Simulation summary

Calculations on a neutral P vacancy (site 3 of 5) in GaAl4P5 [Cm] (30-atom cell) with DFT-PBEsol (remark: doubtful: the moment doesn't fit the electron count, so bands are partly filled on this k-mesh) yield a total magnetic moment per cell of 0.750 Bohr magnetons and a maximum spin magnetic moment on a single atom of 0.061 Bohr magnetons.

Calculations on the (11-20) face of CdHgS₂ [R3m] (film thickness 4.1 Å) with DFT-PBEsol yield an E_vac − E_CBM of 4.14 eV.

Calculations on a two-dimensional crystal of MoSeTe [Pmn2₁] (1L nanosheet) with DFT (LDA) yield a work function of 4.63 eV.

Calculations on a two-dimensional crystal of SiTe₂ (silicon ditelluride) with DFT-PBE yield a D(E) averaged from about 0.4 eV below to about 0.4 eV above E_F of 0.456 states/eV per atom.

Calculations on W₃MoTe₄Se₄ [Pm] with PBE+D3(BJ) yield a mean atomic volume of 22.4 A^3/atom.

With DFT-HSE06, we obtain for Mg₂ZnO₃ [Immm] (+1.5% in-plane biaxial strain, (001)-oriented (pseudocubic {110})) a theoretical largest energy gap near the Fermi level of 4.571 eV and a theoretical E_LUMO − E_HOMO of 4.571 eV.

With DFT-PBE, we obtain for the (100) face of LuNi₂B₂C (lutetium nickel borocarbide) [I4/mmm] (film thickness 5.2 Å) a surface formation energy of 2.24 J/m^2.

With DFT-PBEsol, we obtain for the (100) face of cubic germanium telluride (film thickness 12.0 Å) (remark: doubtful: the cells may differ in a second way, such as a distortion that only some of them made, so their differences needn't come from the stated change) an average nearest-neighbour interatomic distance of 2.750 angstrom, a z_max − z_min of the slab's atomic positions of 9.006 angstrom and a shortest interatomic distance of 2.734 angstrom.

With SCAN, we obtain for a neutral Ge-on-Si antisite (site 2 of 2) in GeSi3O8 [C2] (24-atom cell) a theoretical largest energy gap near the Fermi level of 5.219 eV and a theoretical E_LUMO − E_HOMO of 5.219 eV.

With PW91, we obtain for the (0001) face of hexagonal niobium disilicide (film thickness 4.4 Å) a work function of 4.38 eV. In experiments on NbSi2 (P6222), the work function is 4.34 eV.

With AM05, we obtain for Ti₂MoAl [Fm-3m] a D(E) averaged from about 0.2 eV below to about 0.2 eV above E_F of 0.711 states/eV per atom and an average electron speed at the Fermi level of 3.163 10⁵ m/s.

Calculations on LiTi3S6 [P-3m1] with DFT-r2SCAN (remark: doubtful) yield a D(E) averaged from about 0.4 eV below to about 0.4 eV above E_F of 0.333 states/eV per atom.

Calculations on the (110) face of RuIrGeSi [P4mm] (film thickness 8.2 Å) with DFT-PBEsol yield an average nearest-neighbour interatomic distance of 2.499 angstrom, a z_max − z_min of the slab's atomic positions of 6.490 angstrom and a shortest interatomic distance of 2.420 angstrom.

With DFT-r2SCAN, we obtain for Ba₂Se₃S [Pc] a mean atomic volume of 32.8 A^3/atom.

With DFT-PBE, we obtain for Na₂AlInSi₄O₁₂ [C2] a mean separation ⟨d⟩ between indium and its 6 closest neighbors of 2.161 angstrom and a mean separation ⟨d⟩ between aluminum and its 6 closest neighbors of 1.973 angstrom.

With SevenNet-0 (machine-learned potential), we obtain for a neutral vacancy on the Sn sublattice (6-fold site) in gamma-tin nitride (in the tin-rich limit, using a cell of 28 atoms) a ΔE_f of 7.31 eV.

With PBE+D3(BJ), we obtain for a sheet of InTe [P63/mmc] (3 layers) a cleaving energy of 0.30 J/m^2.

With WC, we obtain for the (0001) face of 2H-silver (film thickness 11.8 Å) a D(E) averaged from about 0.2 eV below to about 0.2 eV above E_F of 0.295 states/eV per atom.

With DFT-PBEsol, we obtain for a sheet of PtPdSe2Te2 (remark: doubtful) an ionisation energy of 5.10 eV.

Calculations on the (10-10) surface of Pb3STe2 [P-3m1] (15.6 Å film) with HSE03 yield a theoretical min. direct gap of 0.859 eV.

Calculations on the (110) surface of ZnTe [F-43m] (4.4 Å film) with DFT-PBE yield a surface formation energy of 0.19 J/m^2. In experiments on the (110) surface of ZnTe (F-43m), the surface energy is 0.56 J/m² ((110) face, fracture energy, fracture experiments).

Calculations on WTiO4 [P-421m] with DFT-PBE yield a D(E) averaged from about 0.4 eV below to about 0.4 eV above E_F of 0.507 states/eV per atom.

Calculations on HfZr₃O₈ [P1] with HSE06@PBE yield a theoretical largest energy gap near the Fermi level of 5.627 eV and a theoretical E_LUMO − E_HOMO of 5.627 eV.

With DFT-PBEsol, we obtain for cubic SrHfO3 [Pm-3m] a Hill shear modulus of 104.8 GPa, an E_VRH of 262.2 GPa, a C11 of 375.5 GPa, a C12 of 76.18 GPa, a C44 of 82.23 GPa and a VRH Poisson's ratio of 0.252. In experiments on SrHfO3 (orthorhombic perovskite, Pnma), the shear modulus is 87.9 GPa (ceramic, 298 K, 91% dense, ultrasonic pulse-echo). In experiments on SrHfO3 (perovskite, Pnma), the Young's modulus is 220 GPa (polycrystal, 91% dense).

With DFT (LDA), we obtain for the (111) face of Li₃As (lithium arsenide) [Pm-3m] (film thickness 4.5 Å) an E_vac − E_CBM of 4.23 eV.

Calculations on the (010) face of GeSe₂ (germanium diselenide) [Fdd2] (film thickness 15.5 Å) with PBE0@PBE yield an E_vac − E_CBM of 3.68 eV.

With DFT-PBE, we obtain for the (001) face of SrCuO₂ [Cmcm] (film thickness 4.0 Å) an ionisation energy of 4.22 eV.

Calculations on a neutral Al vacancy (next to 10 Al and 2 Zn) in Zn2Al5 [C2/m] (35-atom cell) with DFT-PBEsol yield a D(E) averaged from about 0.4 eV below to about 0.4 eV above E_F of 0.385 states/eV per atom.

With PET-OMAD-S (machine-learned potential), we obtain for Pd₈Sn₃PbGe₄ [Cm] a bulk modulus of 121 GPa.

With DFT-PBEsol, we obtain for a (100)-oriented slab of Ta₂Ga₃ (≈10-Å-thick layer, film plane {310} in the underlying cubic frame, outermost Ga exchanged for In) a D(E) averaged from about 0.2 eV below to about 0.2 eV above E_F of 0.572 states/eV per atom.

With PET-OMAD-S+D3(BJ) (machine-learned potential), we obtain for W₃S₅Se [Cm] a formation energy per atom of -0.95 eV per atom.

With PBEsol+D3, we obtain for substitutional P on the Se site (site 1 of 4) in In₃GaSe₄ [P3m1] (1-in-16 replacement) (remark: doubtful) a total magnetic moment per cell of 0.454 Bohr magnetons and a maximum spin magnetic moment on a single atom of 0.078 Bohr magnetons.